Formula, Case, Functional, Remark, Result
"initially bare monoclinic HfO2(-111), then modified (O replaced by 2 Cl: 3.1 per nm²)", "recoil ejection of HfCl from the surface, kick along the outward normal to the group HfCl as a whole with ligands that it shared with its neighbours, which has 4 Hf-O, 1 Hf-Cl and 1 Cl-Hf bonds to the surface and whose Hf lies 2.33 Å below the highest atom, 1.31 nm² cell at 0 K, one trajectory after a recoil of 25.31 eV, the departing fragment being the kicked atoms with any ligands that hung on them, less any that have broken away", r²SCAN molecular dynamics, -, sphere-projected magnetic moment of the leaving fragment at 101.2 fs 0.00 μB; sphere-projected magnetic moment of the leaving fragment at 127.43 fs 0.00 μB; sphere-projected magnetic moment of the leaving fragment at 155.63 fs 0.00 μB; sphere-projected magnetic moment of the leaving fragment at 195.96 fs 0.00 μB; sphere-projected magnetic moment of the leaving fragment at 235.58 fs 0.00 μB; sphere-projected magnetic moment of the leaving fragment at 284.21 fs 0.00 μB
"fluorinated anatase TiO2(101), with 5.2 terminal F and 5.2 bridging F per nm²", "recoil ejection of TiF from the surface, TiF (bridging ligands included) given a 24.8 eV kick normal to and out of the surface, 5 Ti-O and 1 F-Ti bonds to the surface, Ti lying 2.80 Å below the top atom, 1.16 nm² lateral cell, 0 K, one MD run, desorbing fragment = kicked atoms with retained ligands, minus any fragments that broke loose", r²SCAN molecular dynamics, -, sphere-projected magnetic moment of the leaving fragment at 6.46 fs 0.00 μB; sphere-projected magnetic moment of the leaving fragment at 13.24 fs 0.00 μB; sphere-projected magnetic moment of the leaving fragment at 20.48 fs 0.00 μB; sphere-projected magnetic moment of the leaving fragment at 27.1 fs 0.00 μB; sphere-projected magnetic moment of the leaving fragment at 35.97 fs 0.00 μB; sphere-projected magnetic moment of the leaving fragment at 46.32 fs 0.00 μB
"rearranged form of amorphous Si3N4 with NH2 and NH, then modified (added HCl: 0.9 per nm²)", "recoil ejection of SiCl from the surface, kick along the outward normal to the group SiCl as a whole, which has 3 Si-N bonds to the surface and whose Si lies 2.31 Å below the highest atom, 1.16 nm² cell at 0 K, one trajectory after a recoil of 31.97 eV, the departing fragment being the kicked atoms with any ligands that hung on them, less any that have broken away", r²SCAN molecular dynamics, a learned potential made the glass, sphere-projected magnetic moment of the leaving fragment at 5.5 fs 0.00 μB; sphere-projected magnetic moment of the leaving fragment at 11.09 fs 0.00 μB; sphere-projected magnetic moment of the leaving fragment at 16.8 fs 0.42 μB; sphere-projected magnetic moment of the leaving fragment at 23.55 fs 0.11 μB; sphere-projected magnetic moment of the leaving fragment at 30.45 fs 0.00 μB; sphere-projected magnetic moment of the leaving fragment at 37.57 fs 0.04 μB
"initially bare MgO(100), then modified (O replaced by 2 F: 8.5 per nm²)", "recoil ejection of MgF from the surface, kick along the outward normal to the group MgF as a whole with ligands that it shared with its neighbours, which has 3 Mg-F, 1 Mg-O and 1 F-Mg bonds to the surface and whose Mg is outermost, 1.41 nm² cell at 0 K, one trajectory after a recoil of 9.7 eV, the departing fragment being the kicked atoms with any ligands that hung on them, less any that have broken away", r²SCAN molecular dynamics, -, sphere-projected magnetic moment of the leaving fragment at 99.52 fs 0.00 μB
initially adsorbate-free Mo(110) slab with N added at an areal density of 3.6 nm⁻², "recoil ejection of MoN from the surface, MoN with its shared ligands kicked outward normal to the surface, its Mo bonded to 10 surface Mo atoms and its N atoms making 2 bonds to surface Mo, Mo 1.08 Å under the uppermost atom, 0.84 nm², 0 K, one run at 10.93 eV recoil, fragment being the kicked atoms carrying any ligands that held on, minus any that split away", r²SCAN molecular dynamics, -, sphere-projected magnetic moment of the leaving fragment at 13.41 fs 0.00 μB; sphere-projected magnetic moment of the leaving fragment at 26.56 fs 0.00 μB; sphere-projected magnetic moment of the leaving fragment at 40.89 fs 1.90 μB; sphere-projected magnetic moment of the leaving fragment at 59.49 fs 3.57 μB; sphere-projected magnetic moment of the leaving fragment at 78.94 fs 3.51 μB; sphere-projected magnetic moment of the leaving fragment at 101.29 fs 3.26 μB
"initially bare Cu(111), then modified (added H: 6.1 per nm²)", "recoil ejection of CuH from the surface, kick along the outward normal to the group CuH as a whole with ligands that it shared with its neighbours, which has 9 Cu-Cu, 1 Cu-H and 2 H-Cu bonds to the surface and whose Cu lies 0.94 Å below the highest atom, 0.66 nm² cell at 0 K, one trajectory after a recoil of 5.365 eV, the departing fragment being the kicked atoms with any ligands that hung on them, less any that have broken away", r²SCAN molecular dynamics, -, sphere-projected magnetic moment of the leaving fragment at 134.82 fs 0.24 μB; sphere-projected magnetic moment of the leaving fragment at 178.82 fs 0.30 μB
initially adsorbate-free Al(110) slab with Cl added at an areal density of 8.9 nm⁻², "recoil ejection of AlCl2 from the surface, AlCl2 given 3.123 eV along the outward surface normal as one unit, bound by 2 Al-Cl bonds, Al 1.66 Å beneath the top atom, 0.90 nm² cell, T = 0 K, one MD run, leaving fragment counted as the kicked atoms and any ligands that stayed on them, without those that detached", r²SCAN molecular dynamics, "may be off, as the trajectory didn't conserve energy well", sphere-projected magnetic moment of the leaving fragment at 22.67 fs 0.00 μB; sphere-projected magnetic moment of the leaving fragment at 45.73 fs 0.00 μB; sphere-projected magnetic moment of the leaving fragment at 80.79 fs 0.00 μB; sphere-projected magnetic moment of the leaving fragment at 131.44 fs 0.00 μB; sphere-projected magnetic moment of the leaving fragment at 174.29 fs 0.00 μB; sphere-projected magnetic moment of the leaving fragment at 213.25 fs 0.00 μB